When Ga₄NP₂Sb(112̄0) (P3m1) (7.6 Å film) is calculated with r²SCAN+D3(BJ)-ATM, the specific surface energy is 0.31 J m-2.
When CdHgZn₂Te₄(010) (Cm) (6.6 Å film) is calculated with PET-OMat-S (machine-learned potential), the specific surface energy is 0.15 J m-2.